Relaxed structures from a DFT study of the asymmetric 48.9° grain boundary (1 -4 0)/(-10 -2 7) (Σ51) in L12 Al3Li

They can include metastable forms and reference structures, such as a clean host or a free molecule. Learned potentials proposed many of the starting structures, and made any amorphous part.

A form of the boundary (276 Al and 92 Li atoms), relaxed in r2SCAN:
368
Lattice="12.0028 0 -0.0043 0 16.4963 -0.0007 1.1118 -1.0938 30.6811" pbc="T T T"
Al 6.001 0 0
Al 10.007 0.01 0.002
Al 0 8.248 0
Al 7.98 8.24 0
Al 4.012 8.255 0
Al 1.985 16.485 -0.002
Li 3.972 1.933 0.478
Li 8.023 1.939 0.49
Li 12.008 1.941 0.492
Al 2.003 10.179 0.475
Al 6.002 10.183 0.468
Al 9.989 10.185 0.48
Al 4 12.116 0.948
Al 7.995 12.12 0.948
Al 1.995 3.879 0.981
Al 5.996 3.872 0.96
Al 10.015 3.88 0.979
Al 11.997 12.115 0.951
Al 6.01 14.072 1.443
Li 3.985 5.833 1.47
Li 8.005 5.823 1.463
Li 12.018 5.813 1.451
Al 1.995 14.075 1.458
Al 9.995 14.075 1.478
Al 10.004 7.746 1.931
Al 4.005 16.011 1.93
Al 8.016 16.026 1.943
Al 2.013 7.774 1.951
Al 5.991 7.771 1.957
Al 11.992 16.013 1.963
Al 5.992 1.445 2.408
Li 7.975 9.678 2.422
Li 11.986 9.67 2.392
Al 1.976 1.458 2.466
Al 10.025 1.456 2.489
Li 4.02 9.705 2.452
Al 3.975 3.388 2.916
Al 8.011 3.383 2.898
Al 12.016 3.384 2.93
Al 2.021 11.606 2.872
Al 6.011 11.615 2.892
Al 9.957 11.616 2.89
Al 5.989 5.323 3.348
Li 11.983 13.541 3.312
Li 4.027 13.56 3.319
Al 2.005 5.343 3.409
Al 10.029 5.326 3.389
Li 8.009 13.596 3.352
Al 3.945 7.312 3.938
Al 8.022 7.275 3.897
Al 12.026 7.274 3.857
Al 2.021 15.524 3.875
Al 6.03 15.53 3.865
Al 9.942 15.586 3.95
Li 3.931 0.96 4.354
Li 8.02 1.022 4.405
Al 9.936 9.218 4.368
Al 2.045 9.258 4.396
Al 6.009 9.264 4.444
Li 12.01 1.021 4.499
Al 11.983 11.134 4.736
Al 5.981 2.895 4.772
Al 10.028 2.907 4.944
Al 8.01 11.135 4.885
Al 4.017 11.183 4.921
Al 2.007 2.919 4.953
Li 12.075 4.843 5.247
Li 8.033 4.855 5.214
Al 2.032 13.109 5.195
Al 6.073 13.125 5.213
Li 3.909 4.906 5.325
Li 9.89 13.159 5.331
Al 5.987 6.784 5.606
Al 12.008 14.996 5.563
Al 10.083 6.774 5.739
Al 4.074 14.93 5.75
Al 1.979 6.881 5.936
Al 7.987 15.175 5.962
Al 5.867 0.56 6.142
Al 11.944 8.798 6.148
Li 7.95 8.568 6.542
Li 1.993 0.283 6.63
Li 4.091 8.765 6.711
Al 10.032 10.757 6.731
Al 4.034 2.55 6.769
Al 7.997 2.638 6.809
Al 2.004 10.852 6.78
Al 10.02 0.668 6.942
Al 6.027 10.857 6.899
Al 11.993 2.64 6.978
Al 5.997 4.396 6.998
Al 11.979 12.691 6.974
Al 7.948 12.782 7.344
Al 1.87 4.562 7.435
Al 11.079 5.241 7.687
Al 5.173 13.44 7.712
Li 2.321 13.745 8.007
Li 8.28 5.462 8.088
Al 11.899 15.354 8.102
Al 7.448 0.35 8.193
Al 5.888 6.999 8.166
Al 1.428 8.574 8.266
Li 4.486 -0.05 8.521
Al 3.232 6.653 8.629
Li 10.503 8.213 8.613
Al 2.262 2.117 8.664
Al 8.341 10.302 8.688
Li 9.3 14.934 8.653
Al 9.875 3.156 8.822
Al 3.913 11.376 8.759
Al 5.832 9.552 9.341
Li 11.791 1.315 9.406
Al 5.145 4.737 9.404
Al 11.199 13.041 9.439
Al 7.172 2.853 9.498
Li 1.192 11.129 9.504
Al 6.696 14.5 9.542
Al 0.64 6.256 9.564
Al 7.911 7.727 9.796
Al 1.887 16.018 9.796
Al 8.571 12.587 10.075
Al 9.215 0.885 10.205
Li 2.543 4.357 10.154
Al 9.951 5.74 10.243
Al 3.245 9.12 10.199
Li 3.94 14.007 10.268
Al 4.499 2.341 10.448
Al 10.511 10.605 10.49
Al 5.889 12.04 10.743
Al 11.229 15.477 10.734
Al 11.875 3.803 10.799
Li 5.204 7.207 10.761
Li 6.522 0.456 10.896
Al 0.528 8.714 10.891
Al 7.243 5.27 11.07
Al 1.251 13.56 11.129
Al 1.854 1.893 11.324
Li 7.852 10.129 11.338
Al 2.555 6.752 11.503
Al 3.212 11.587 11.55
Al 8.563 14.991 11.511
Li 9.194 3.335 11.576
Al 3.881 -0.049 11.714
Al 9.902 8.178 11.718
Al 4.549 4.776 12.024
Li 10.544 13.055 12.046
Al 5.206 9.652 12.13
Al 11.199 1.411 12.158
Al 5.884 14.504 12.226
Li 11.89 6.259 12.252
Al 6.546 2.853 12.403
Al 0.556 11.114 12.392
Al 7.238 7.689 12.555
Li 1.229 15.971 12.592
Al 1.859 4.319 12.805
Al 7.865 12.56 12.77
Al 8.529 0.918 12.91
Li 2.54 9.174 12.916
Al 9.226 5.761 13.037
Al 3.234 14.012 13.052
Li 3.869 2.36 13.231
Al 9.888 10.615 13.213
Al 4.549 7.226 13.444
Li 5.22 12.078 13.538
Al 10.545 15.479 13.453
Al 11.205 3.825 13.554
Al 5.879 0.429 13.695
Al 11.89 8.679 13.693
Li 6.569 5.283 13.877
Al 0.569 13.529 13.865
Al 7.218 10.126 14.047
Al 1.201 1.884 14.07
Al 1.878 6.738 14.231
Li 7.87 14.978 14.228
Al 8.543 3.34 14.36
Al 2.562 11.588 14.352
Al 3.22 -0.064 14.498
Li 9.222 8.18 14.492
Al 3.874 4.798 14.724
Al 9.879 13.037 14.713
Li 10.54 1.404 14.888
Al 4.551 9.649 14.871
Al 11.215 6.246 15.004
Al 5.221 14.493 15.011
Al 5.89 2.856 15.155
Li 11.904 11.097 15.151
Al 12.553 -0.548 15.336
Al 6.552 7.701 15.341
Li 1.199 4.304 15.53
Al 7.214 12.545 15.526
Al 7.883 0.908 15.671
Al 1.889 9.155 15.678
Al 8.552 5.752 15.811
Li 2.564 13.997 15.793
Al 3.224 2.364 15.969
Al 9.229 10.603 15.957
Li 3.881 7.221 16.19
Al 9.884 15.465 16.184
Al 10.541 3.814 16.329
Al 4.561 12.061 16.321
Li 5.234 0.423 16.453
Al 11.226 8.664 16.45
Al 5.886 5.275 16.635
Al 11.903 13.517 16.612
Al 12.535 1.873 16.817
Li 6.535 10.118 16.804
Al 1.213 6.722 16.988
Al 7.225 14.972 16.987
Li 7.884 3.323 17.144
Al 1.898 11.576 17.127
Al 2.558 -0.078 17.229
Al 8.554 8.175 17.237
Al 3.216 4.786 17.468
Li 9.235 13.041 17.45
Al 9.87 1.39 17.629
Al 3.878 9.64 17.645
Li 10.563 6.228 17.766
Al 4.574 14.484 17.772
Al 5.239 2.841 17.911
Al 11.244 11.082 17.876
Li 11.874 -0.57 18.09
Al 5.866 7.712 18.126
Al 12.548 4.288 18.289
Al 6.558 12.548 18.278
Li 1.214 9.142 18.429
Al 7.22 0.898 18.455
Al 1.905 13.99 18.523
Li 2.56 2.346 18.636
Al 7.898 5.749 18.551
Al 8.554 10.625 18.657
Al 3.202 7.224 18.964
Al 9.222 15.451 18.968
Al 9.892 3.814 19.132
Li 3.909 12.066 19.105
Al 4.54 0.41 19.17
Al 10.548 8.649 19.179
Li 5.251 5.272 19.343
Al 11.25 13.508 19.358
Al 11.853 1.841 19.552
Al 5.86 10.131 19.612
Al 12.576 6.687 19.79
Li 6.581 14.945 19.786
Al 1.875 -0.076 19.948
Al 7.215 3.362 19.938
Li 7.9 8.195 19.921
Al 1.229 11.598 19.882
Al 2.592 4.796 20.191
Al 8.604 13.06 20.233
Li 9.163 1.394 20.414
Al 3.153 9.661 20.439
Al 9.859 6.281 20.483
Li 10.561 11.044 20.527
Al 3.889 14.516 20.477
Al 4.532 2.814 20.606
Al 11.217 -0.617 20.886
Al 5.193 7.674 20.885
Al 6.407 0.901 21.14
Al 12.463 9.146 21.118
Al 1.905 2.36 21.243
Li 11.911 4.273 21.178
Al 5.932 12.548 21.184
Al 7.272 5.849 21.341
Al 7.958 10.664 21.278
Li 1.313 14.086 21.275
Al 9.19 4.025 21.923
Al 3.229 12.246 21.859
Li 3.803 0.467 22.028
Al 4.763 5.1 21.994
Al 10.841 13.285 22.017
Li 2.601 7.188 22.069
Al 9.872 8.748 22.052
Li 8.617 15.451 22.16
Al 11.676 6.827 22.415
Al 7.215 8.402 22.516
Al 5.655 15.051 22.489
Al 1.205 0.048 22.579
Li 4.824 9.939 22.593
Li 10.783 1.656 22.675
Al 7.93 1.961 22.969
Al 2.025 10.161 22.994
Al 11.233 10.839 23.247
Al 5.156 2.619 23.338
Al 1.124 2.71 23.707
Al 7.107 11.005 23.683
Al 1.111 12.761 23.703
Al 3.083 14.733 23.74
Al 7.076 4.545 23.783
Al 11.099 4.549 23.902
Al 5.106 12.764 23.872
Al 9.069 12.851 23.912
Al 3.071 4.644 23.951
Li 9.012 6.636 23.971
Li 5.154 6.834 24.14
Li 11.11 15.119 24.051
Al 1.159 6.603 24.533
Al 7.237 14.841 24.539
Al 5.116 0.226 24.72
Al 11.124 8.52 24.745
Al 9.03 0.471 24.932
Al 3.02 8.627 24.943
Al 1.096 0.405 25.118
Al 7.117 8.617 25.075
Li 3.214 2.242 25.351
Li 9.195 10.495 25.357
Li 1.029 10.559 25.435
Al 7.03 2.276 25.468
Al 11.072 2.293 25.486
Li 5.07 10.546 25.468
Al 3.076 12.494 25.738
Al 11.097 12.482 25.728
Al 9.086 4.218 25.761
Al 5.094 4.267 25.796
Al 1.121 4.267 25.946
Al 7.123 12.506 25.91
Al 7.095 6.137 26.237
Li 1.093 14.381 26.183
Al 11.059 6.143 26.285
Al 3.168 6.183 26.313
Li 5.083 14.379 26.276
Li 9.172 14.441 26.327
Al 3.161 -0.185 26.731
Al 9.159 8.09 26.744
Al 7.074 -0.129 26.816
Al 11.082 -0.123 26.806
Al 1.077 8.128 26.825
Al 5.082 8.126 26.784
Li 5.095 1.805 27.329
Al 3.075 10.075 27.293
Al 7.114 10.078 27.333
Al 11.099 10.058 27.272
Li 9.076 1.841 27.363
Li 1.12 1.86 27.37
Al 3.146 3.786 27.791
Al 7.093 3.786 27.79
Al 11.082 3.795 27.809
Al 1.088 12.018 27.751
Al 5.093 12.018 27.783
Al 9.129 12.013 27.765
Li 9.083 5.696 28.23
Al 3.079 13.946 28.192
Al 11.127 13.944 28.215
Li 1.118 5.731 28.289
Li 5.129 5.723 28.26
Al 7.112 13.956 28.273
Al 1.111 -0.612 28.719
Al 5.087 -0.625 28.739
Al 7.113 7.63 28.725
Al 11.091 7.627 28.731
Al 9.099 -0.61 28.751
Al 3.099 7.655 28.751
Al 3.108 1.326 29.204
Al 7.094 1.329 29.238
Al 11.108 1.327 29.224
Li 1.085 9.588 29.231
Li 5.099 9.578 29.218
Li 9.118 9.568 29.211
Al 1.106 3.286 29.731
Al 5.108 3.281 29.734
Al 9.103 3.285 29.734
Al 3.088 11.521 29.703
Al 7.107 11.53 29.721
Al 11.108 11.522 29.701
Al 3.115 5.216 30.202
Al 7.101 5.218 30.214
Al 11.1 5.222 30.206
Li 1.095 13.46 30.19
Li 5.08 13.462 30.191
Li 9.131 13.468 30.203

A form of the boundary (276 Al and 92 Li atoms), relaxed in r2SCAN:
368
Lattice="12.0028 0 0.0025 0 16.4963 0.0106 0.373 -5.5279 30.5328" pbc="T T T"
Al 0 0 0
Al 2.001 8.271 0.043
Al 3.999 16.472 0.016
Al 1.983 1.935 0.475
Al 6.008 1.947 0.468
Al 10.001 1.958 0.477
Li 0.01 10.175 0.498
Li 8.006 10.162 0.466
Li 3.983 10.18 0.551
Al 3.987 3.893 0.947
Al 8.015 3.897 0.965
Al 11.988 3.894 0.961
Al 2.009 12.124 1.018
Al 5.986 12.109 0.983
Al 10.006 12.119 0.972
Al 5.995 5.82 1.419
Al 10.008 5.805 1.403
Li 4.015 14.031 1.434
Li 8.002 14.081 1.429
Li 11.999 14.058 1.423
Al 1.984 5.84 1.471
Al 7.976 7.76 1.906
Al 1.981 16.004 1.942
Al 6.07 16.025 1.93
Al 9.986 16.04 1.943
Al 0.054 7.773 1.951
Al 3.962 7.79 2.044
Li 3.996 1.46 2.355
Li 11.978 1.452 2.401
Al 9.998 9.71 2.38
Li 8.024 1.479 2.454
Al 5.968 9.698 2.48
Al 2.017 9.713 2.562
Al 5.998 3.401 2.839
Al 1.959 3.39 2.889
Al 10.014 3.358 2.945
Al 7.977 11.626 2.87
Al 12.027 11.638 2.898
Al 3.983 11.631 2.995
Li 3.943 5.361 3.319
Al 9.945 13.616 3.331
Li 0.062 5.296 3.421
Li 8.024 5.355 3.381
Al 1.99 13.619 3.429
Al 6.064 13.594 3.379
Al 10.046 7.287 3.668
Al 4.054 15.538 3.684
Al 5.979 7.252 3.77
Al 11.947 15.553 3.779
Al 8.033 15.581 3.949
Al 2.002 7.314 4.079
Al 2.054 0.908 4.344
Al 5.964 1.016 4.32
Li 7.951 9.166 4.397
Li 11.96 9.221 4.39
Al 9.964 0.959 4.507
Al 3.955 2.973 4.668
Al 9.953 11.204 4.678
Al 0.074 2.739 4.853
Al 7.942 3.004 4.877
Li 4.1 9.107 4.942
Al 6.03 11.182 4.853
Al 1.98 11.271 5.004
Al 5.892 4.879 5.172
Al 10.024 4.89 5.25
Li 4.077 13.215 5.22
Al 11.859 13.266 5.228
Li 8.161 13.154 5.379
Al 2.189 4.905 5.462
Al 11.883 6.797 5.789
Al 5.933 15.132 5.756
Al 3.146 -0.809 6.149
Al 9.125 7.383 6.08
Li 0.364 -0.571 6.419
Al 6.243 7.362 6.436
Li 7.719 0.691 6.521
Al 5.702 2.58 6.623
Al 1.669 8.911 6.642
Al 11.69 10.841 6.598
Al 9.885 2.62 6.779
Li 9.649 15.201 6.937
Li 2.706 2.017 6.961
Al 12.083 4.291 6.977
Li 7.979 5.125 6.955
Al 8.788 10.361 7.013
Al 6.258 12.549 7.039
Al 2.001 13.446 6.967
Al 3.529 6.9 7.063
Al 3.864 11.316 7.071
Al 10.931 8.487 7.745
Al 4.953 0.231 7.792
Al 6.137 9.835 7.811
Al 5.475 5.022 7.884
Al 11.47 13.261 7.912
Li 0.142 1.667 8.101
Al 1.013 6.562 8.188
Al 6.973 14.821 8.221
Al 7.6 2.979 8.471
Li 2.851 4.499 8.523
Li 10.208 5.876 8.513
Al 8.141 7.923 8.475
Li 1.524 11.266 8.494
Al 8.791 12.75 8.512
Al 2.184 -0.349 8.596
Al 3.523 9.282 8.745
Li 4.21 14.055 8.67
Al 9.554 1.022 8.875
Al 10.79 10.856 9.15
Al 4.838 2.581 9.196
Li 5.512 7.431 9.235
Al 11.544 -0.833 9.288
Al 0.303 4.012 9.578
Al 0.875 8.894 9.637
Al 6.17 12.249 9.6
Li 6.882 0.635 9.716
Al 7.53 5.464 9.745
Al 1.533 13.719 9.754
Li 8.157 10.328 9.888
Al 2.222 2.069 9.954
Al 8.895 -1.332 10.085
Al 2.906 6.927 10.064
Li 9.574 3.551 10.274
Al 3.523 11.754 10.256
Al 4.204 0.117 10.44
Al 10.166 8.38 10.406
Al 4.88 5.016 10.596
Li 10.858 13.255 10.618
Al 5.509 9.821 10.698
Al 11.53 1.591 10.785
Al 6.198 -1.796 10.916
Li 0.193 6.462 10.897
Al 6.848 3.065 11.102
Al 0.84 11.311 11.099
Al 7.503 7.905 11.206
Li 1.535 -0.347 11.279
Al 2.238 4.523 11.404
Al 8.206 12.76 11.354
Li 2.861 9.366 11.542
Al 8.875 1.121 11.578
Al 9.523 5.983 11.661
Al 3.547 14.203 11.689
Li 4.197 2.566 11.912
Al 10.173 10.81 11.865
Al 10.879 -0.816 12.05
Al 4.861 7.425 12.033
Al 11.531 4.053 12.212
Li 5.526 12.284 12.245
Al 0.17 8.881 12.337
Al 6.203 0.63 12.386
Li 6.865 5.491 12.517
Al 0.872 13.738 12.527
Al 1.537 2.101 12.687
Al 7.511 10.343 12.66
Li 8.205 -1.312 12.842
Al 2.186 6.948 12.822
Al 8.871 3.553 13.014
Al 2.863 11.799 12.992
Al 3.53 0.144 13.195
Li 9.503 8.398 13.162
Al 4.199 5.005 13.349
Al 10.195 13.253 13.33
Li 10.874 1.617 13.505
Al 4.85 9.856 13.474
Al 11.518 6.463 13.639
Al 5.522 -1.791 13.666
Al 6.198 3.069 13.832
Li 0.184 11.313 13.8
Al 0.861 -0.336 13.992
Al 6.847 7.916 13.96
Li 1.526 4.521 14.15
Al 7.525 12.768 14.136
Al 8.207 1.127 14.315
Al 2.182 9.378 14.283
Al 8.86 5.98 14.439
Li 2.859 -2.278 14.466
Al 3.534 2.577 14.634
Al 9.516 10.831 14.612
Al 10.201 -0.808 14.791
Li 4.182 7.437 14.776
Al 4.85 12.282 14.949
Al 10.857 4.037 14.967
Li 5.539 0.645 15.124
Al 11.52 8.89 15.092
Al 0.19 -2.754 15.268
Al 6.191 5.494 15.268
Al 0.862 2.098 15.444
Li 6.843 10.343 15.413
Al 7.532 -1.294 15.588
Al 1.525 6.951 15.569
Al 2.181 11.797 15.745
Li 8.2 3.552 15.76
Al 2.866 0.158 15.924
Al 8.848 8.411 15.902
Al 3.522 5.008 16.097
Li 9.523 13.266 16.07
Al 4.176 9.861 16.221
Al 10.2 1.61 16.254
Al 4.857 -1.78 16.4
Li 10.856 6.467 16.386
Al 11.521 11.324 16.544
Al 5.535 3.072 16.576
Li 12.199 -0.325 16.737
Al 6.184 7.919 16.704
Al 0.864 4.525 16.897
Al 6.86 12.779 16.87
Li 1.508 9.371 17.032
Al 7.532 1.132 17.062
Al 2.187 -2.265 17.207
Al 8.183 5.983 17.187
Al 8.852 10.844 17.342
Li 2.879 2.59 17.374
Al 9.519 -0.811 17.544
Al 3.511 7.435 17.522
Al 10.196 4.04 17.715
Li 4.177 12.301 17.694
Al 10.845 8.887 17.849
Al 4.871 0.645 17.877
Al 11.51 -2.75 18.009
Li 5.517 5.498 18.019
Al 12.213 2.107 18.199
Al 6.179 10.358 18.151
Li 6.856 -1.296 18.291
Al 0.851 6.935 18.324
Al 7.521 3.563 18.504
Al 1.503 11.804 18.487
Li 8.185 8.422 18.624
Al 2.209 0.178 18.671
Al 8.835 -3.215 18.847
Al 2.859 5.005 18.875
Li 9.521 1.622 18.994
Al 3.507 9.867 18.958
Al 10.144 6.465 19.133
Al 4.176 -1.772 19.183
Al 4.879 3.083 19.33
Li 10.847 11.335 19.258
Al 11.542 -0.323 19.437
Al 5.534 7.923 19.434
Li 12.189 4.526 19.64
Al 6.184 12.784 19.621
Al 6.874 1.168 19.838
Al 0.852 9.397 19.751
Li 1.524 -2.267 19.919
Al 7.502 5.972 19.94
Al 2.216 2.608 20.13
Al 8.178 10.872 20.097
Al 8.859 -0.766 20.28
Li 2.808 7.437 20.263
Al 9.476 4.062 20.472
Al 3.487 12.32 20.451
Li 4.225 0.66 20.648
Al 10.161 8.919 20.582
Al 10.849 -2.731 20.782
Al 4.853 5.524 20.792
Li 5.5 10.353 20.82
Al 6.212 -1.261 20.936
Al 11.507 2.094 20.899
Al 12.08 6.976 20.958
Al 0.838 11.821 21.248
Li 6.87 3.557 21.301
Al 7.544 8.407 21.341
Al 1.592 0.132 21.386
Al 2.828 9.966 21.661
Al 8.859 1.706 21.791
Li 8.172 -3.067 21.866
Al 10.198 11.337 21.94
Al 3.591 -1.762 22.024
Li 10.858 -0.278 22.042
Li 2.174 5.112 22.023
Li 9.531 6.489 22.013
Al 4.242 3.065 22.061
Al 4.782 8.009 22.065
Al 5.409 -3.833 22.316
Al 11.369 4.426 22.349
Li 12.24 9.321 22.436
Al 0.912 -2.273 22.624
Al 6.245 1.153 22.725
Al 6.907 5.966 22.652
Al 7.429 10.757 22.745
Al 1.451 2.501 22.792
Al 6.124 -1.561 23.497
Al 8.518 -0.328 23.465
Al 3.594 0.627 23.523
Al 8.853 4.088 23.473
Li 2.733 -4.213 23.599
Al 10.381 -2.458 23.57
Li 4.403 5.863 23.582
Al 0.3 6.697 23.559
Li 9.676 8.972 23.575
Al 2.497 8.368 23.757
Al 0.692 0.148 23.938
Al 10.713 2.077 23.894
Al 6.681 8.408 23.913
Li 4.663 10.297 24.016
Al 6.139 3.626 24.1
Li 12.018 11.559 24.117
Al 9.236 11.797 24.387
Al 3.257 3.605 24.456
Al 0.499 4.191 24.748
Al 6.449 -4.144 24.781
Al 10.193 6.083 25.074
Li 4.221 -2.166 25.158
Al 0.524 -2.278 25.308
Li 8.305 -2.227 25.316
Al 2.359 6.098 25.287
Al 6.49 6.109 25.364
Al 10.402 -0.282 25.532
Li 8.282 1.881 25.595
Al 6.352 -0.194 25.684
Al 4.44 7.984 25.659
Al 12.308 8.249 25.684
Al 2.429 -0.216 25.859
Al 8.427 8.015 25.868
Al 2.418 10.029 26.029
Li 0.422 1.767 26.146
Li 4.431 1.822 26.14
Al 6.418 9.972 26.217
Al 10.328 10.08 26.192
Al 10.38 3.674 26.457
Al 4.349 -4.593 26.587
Al 0.435 -4.565 26.758
Al 6.403 3.736 26.766
Al 8.328 -4.55 26.852
Al 2.336 3.702 26.868
Al 10.393 -2.631 27.108
Li 12.32 5.692 27.116
Al 2.437 -2.628 27.206
Al 6.318 -2.606 27.158
Li 4.358 5.633 27.156
Li 8.439 5.627 27.217
Al 8.399 -0.643 27.541
Al 0.355 -0.65 27.639
Al 2.368 7.631 27.591
Al 10.423 7.598 27.647
Al 4.405 -0.638 27.666
Al 6.384 7.587 27.698
Al 10.365 1.275 27.974
Al 6.414 1.29 28.057
Li 0.404 9.536 28.136
Li 4.358 9.509 28.082
Al 2.384 1.278 28.156
Li 8.387 9.528 28.181
Al 8.42 3.198 28.492
Al 2.396 -5.052 28.593
Al 6.312 -5.036 28.607
Al 10.401 -5.016 28.595
Al 4.406 3.228 28.631
Al 12.328 3.215 28.585
Li 0.383 -3.069 29.113
Li 4.38 -3.093 29.107
Li 8.367 -3.043 29.102
Al 10.398 5.149 29.065
Al 2.375 5.183 29.134
Al 6.387 5.168 29.118
Al 10.373 -1.136 29.518
Al 2.376 -1.131 29.564
Al 6.397 -1.121 29.553
Al 0.394 7.094 29.575
Al 4.367 7.092 29.571
Al 8.396 7.095 29.59
Li 0.369 0.813 30.036
Li 8.399 0.808 29.985
Li 4.376 0.826 30.07
Al 2.381 9.031 30.059
Al 6.374 9.041 30.069
Al 10.399 9.054 30.061
Al 8.383 -5.484 30.52
Al 6.374 2.72 30.533
Al 10.381 2.717 30.493
